Computed values

When an In atom (bonded to 6 O at 2.09 to 2.26 Å) in amorphous oxide of In and Ga in the atomic ratio 1:2 (sample 6, generated by quenching, no defect introduced) is calculated with HSE06 on r2SCAN geometries (remark: such values missed their lab check, which had only other elements; a learned potential made the glass), the ¹¹⁵In C_Q is 158 MHz.

When an O atom (in CHO2; bonded to C, and to Hf of the surface) of reacted HCOOH (split into CHO2 (on Hf) and H (on O)) on hydroxylated monoclinic HfO2(001), with 7.6 bridging OH per nm² (coverage 0.95 per nm²) is calculated with PBEsol ΔSCF on r2SCAN+rVV10 geometries (remark: not checked against measurements; other products may be lower), the ΔBE(O 1s) vs. O bonded to C in HCOOH(g) is -1.83 eV.